Simulation summary

At the r²SCAN level, Co substituting for Al in Al₇BN₈ (Cm) (an ordered alloy, on the 4b site with 4 N neighbours at a mean 1.90 Å) shows a nearest-neighbour Co–N distance, charge state -1 of 1.98 Å, an off-center displacement of Co (charge state -1) of 0.05 Å, a nearest-neighbour Co–N distance, charge state -2 of 2.00 Å and an off-center displacement of Co (charge state -2) of 0.32 Å.
According to DD-RSH-CAM, interstitial Co in Si2CN4 (Aea2) has a nearest-neighbour Co–N distance, charge state +2 of 2.11 Å, a nearest-neighbour Co–N distance, charge state +1 of 2.20 Å, a nearest-neighbour Co–C distance, charge state -1 of 1.86 Å and a nearest-neighbour Co–C distance, charge state -2 of 1.97 Å.